When BaSi4O9 (C2, no. 5) is calculated with r²SCAN, the average volume per atom is 11 Å3/atom. When ordered In0.5Al0.5TiSb2 (R3m, no. 160) is calculated with SevenNet-0 (machine-learned potential), the average volume per atom is 29 Å3/atom. When Pt3Mg2As (R-3m, no. 166) is calculated with MS-PBEl, the average volume per atom is 17 Å3/atom. We ran PET-MAD-S 1.6 (machine-learned potential) on ordered Ba0.5Sr0.5Cl2 (P4/mmm, no. 123) and found that its average volume per atom is 31 Å3/atom. We ran GGA-PBEsol on PtSnO4 (Cmmm, no. 65) and found that its average volume per atom is 12 Å3/atom. When B2 ScMg is calculated with BEEF-vdW, the average volume per atom is 23 Å3/atom. When Te2As2S (R-3m, no. 166) is calculated with rev-vdW-DF2, the average volume per atom is 26 Å3/atom. We ran HSE06 on Al6Hf2Y (P6/mmm, no. 191) and found that its average volume per atom is 18 Å3/atom.